Simulation summary

We ran r2SCAN+rVV10 on rescaled rev-vdW-DF2 geometries on subsurface F_i at the N-terminated ε-TaN(10-11) surface (the most weakly bound atom of an adsorbed layer of 4.8 F atoms/nm² (4 per cell), with the others left on the surface, most stable site up to 2.15 Å deep) (remark: the same calculation in rev-vdW-DF2 missed its lab check on pure metals; metastable, as a structure with a displaced host atom lies lower) and found that its energy relative to F on the surface is 3.74 eV.
When the loss of SiCl from cyclo[C(CH<sub>3</sub>)(SiCl)CHCHCHCH](a) to give MeCp(a) + SiCl(a) on PtSi (Si-terminated (011) surface, cell edges b < a < c) is calculated with harmonic transition-state theory on optB88-vdW//rev-vdW-DF2 (remark: the same calculation in rev-vdW-DF2 missed its lab check on barriers), the log10 of the backward rate constant in s⁻¹ (300 °C, per site at unit coverages) is 8.7.
When the reaction Ga(C2H5)2* → GaH(C2H5)* + C2H4(g) (β-hydride elimination; the group's β H atom goes to the Ga atom that bore the alkyl) at the two atoms of one dimer (Ge-Ga(C2H5)2 and Ge-H) on otherwise H-covered Ge(001)-2×1 (2.56 nm² cell) is calculated with r2SCAN+rVV10, the H-Ga distance at the transition state (a bond that the reaction forms) is 1.66 Å, the C-H distance at the transition state (a bond that the reaction breaks) is 1.70 Å, the Ga-C distance at the transition state (a bond that the reaction breaks, shorter of two) is 2.14 Å, the Ga-C distance at the transition state (a bond that the reaction breaks, longer of two) is 2.29 Å and the lower bound on the transition state's imaginary frequency is 732 cm-1.
When an O atom (bonded to 1 In, 1 Ga and 1 Zn; 3.42 Å from the defect) at interstitial H (charge -1; as H on metal; nearest metals Ga at 1.7 Å, Zn at 1.7 Å, Ga at 2.5 Å, In at 3.5 Å and In at 3.6 Å) in amorphous In-Ga-Zn oxide (In:Ga:Zn = 2:3:1) is calculated with r2SCAN (remark: such values missed their lab check; a learned potential made the glass; usually not the lowest form at this charge; includes a lasting rearrangement of the glass), the quadrupole coupling C_Q of ¹⁷O is 5.72 MHz and the field-gradient asymmetry η is 0.28.
When cubic AlP [F-43m, #216] (in tension along [100], other stresses relaxed) is calculated with r2SCAN, the strain energy (at 1% tensile strain) is 0.6 meV/atom, the strain energy (at 2.5% tensile strain) is 3.9 meV/atom, the strain energy (at 5% tensile strain) is 15.9 meV/atom, the strain energy (at 7.5% tensile strain) is 36.3 meV/atom, the strain energy (at 10% tensile strain) is 65.5 meV/atom and the strain energy (at 12.5% tensile strain) is 103.7 meV/atom.
When the dissociation of adsorbed AlCl3 into adsorbed AlCl2 and Cl on Al/Ir-terminated IrAl(110) with 9.8 preadsorbed F atoms per nm² (lateral cell area: 1.02 nm²) is calculated with rev-vdW-DF2 (remark: this method missed its lab check on clean surfaces' barriers; the layer has a lower arrangement that the search missed; the surface itself rearranges; counts from the reactant's rearranged layer; the search may have missed a lower arrangement of the layer; may include a further rebuilding of the surface; any barrier to entering the layer is left out), the energy of the transition state relative to the gas-phase reactant is -2.23 eV.
When a substitutional tungsten impurity at the molybdenum site paired with a substitutional oxygen impurity at the sulfur site in molybdenite (MoS<sub>2</sub>) [P6<sub>3</sub>/mmc, #194] (2H polytype, at the measured lattice, charge 0) is calculated with r2SCAN, the Bader charge of S (one atom 2.4 Å from the defect's centre) is -0.63 e, the Bader charge of Mo (mean over 2 atoms 2.4 Å from the defect's centre) is 1.38 e, the Bader charge of S (mean over 2 atoms 2.6 Å from the defect's centre) is -0.65 e, the Bader charge of S (mean over 2 atoms 3.2 Å from the defect's centre) is -0.65 e, the Bader charge of Mo (mean over 2 atoms 3.3 Å from the defect's centre) is 1.25 e and the Bader charge of S (mean over 2 atoms 3.4 Å from the defect's centre) is -0.63 e.
We ran one-shot HSE06 on r2SCAN+rVV10 orbitals and geometries on a vacuum-separated Hf<sub>0.5</sub>Zr<sub>0.5</sub>O<sub>2</sub> (100) slab containing 6 cation planes and constructed from the antipolar orthorhombic structure (space group Pbca) (indexed on a 10.0 × 5.2 × 5.1 Å cell, Hf and Zr in alternate planes, with 1 NH3 taken up on each face per 27 Å² cell) (remark: this method missed its lab check; sensitive to the arrangement of H; the k-mesh can miss a band edge) and found that its ionisation energy (from the bulk band edge, mean of both faces) is 6.54 eV.
We ran rev-vdW-DF2//r2SCAN+rVV10 on the reaction O-Si(OEt)3* + H2O2 → O-Si(OEt)2(OOH)* + EtOH (co-reactant's ligand exchange; following O-H* + Si(OEt)4 → O-Si(OEt)3* + EtOH; the grafted Si is bonded to one O of the surface) on (101)-oriented alpha-cristobalite SiO<sub>2</sub> with a silanol number of 4.9 OH/nm2 (all single silanols) (1.63 nm² cell) (remark: not checked against measurements) and found that its adsorption energy before reaction (negative if bound) is -0.65 eV, its reaction energy (from the separated reactants to the separated products) is 0.46 eV, its reaction energy (from the separated reactants to the separated products, at the best site found) is 0.10 eV, its reaction energy (from the separated reactants to the adsorbed products, before desorption) is -0.37 eV and its desorption energy of the gaseous product is 0.83 eV.
When a Si vacancy near the Al<sub>2</sub>O<sub>3</sub>/4H-SiC(0001) interface (5.9 Å into the 4H-SiC from interface 1, the Si face, (0001), of 4H-SiC against Al2O3, at a site bonded to 4 C) is calculated with TASK (remark: one site in one model; shallow levels aren't counted; the defect moves or rebonds away from this site), the stable charge with the Fermi level at the VBM of 4H-SiC is 2 e and the stable charge with the Fermi level at the CBM of 4H-SiC is -4 e.
We ran HSE06 on Li on Ga's site next to Mn on Ga's site in wurtzite GaN [P63mc] (in its lowest form at each charge) (remark: not checked against measurements) and found that its transition level above the valence band top at a hydrostatic volume change of -1.5% (-1/-2) is 1.907 eV, its transition level above the valence band top at a hydrostatic volume change of +1.5% (-1/-2) is 1.800 eV, its transition level above the valence band top at -2% biaxial strain in the (001) plane (-1/-2) is 1.833 eV, its transition level above the valence band top at +2% biaxial strain in the (001) plane (-1/-2) is 1.687 eV, its transition level above the valence band top at -1% strain under uniaxial stress along [100] in the most favourable orientation (-1/-2) is 1.828 eV and its transition level above the valence band top at +1% strain under uniaxial stress along [100] in the most favourable orientation (-1/-2) is 1.830 eV.
We ran RPBE//rev-vdW-DF2 on PH<sub>3</sub> on the (100) surface of rhodium (remark: the same calculation in rev-vdW-DF2 missed its lab check on binding energies) and found that its harmonic free energy of adsorption at 10 Pa (200 °C) is -0.05 eV, its harmonic free energy of adsorption at 10 Pa (300 °C) is 0.16 eV and its harmonic free energy of adsorption at 10 Pa (400 °C) is 0.38 eV.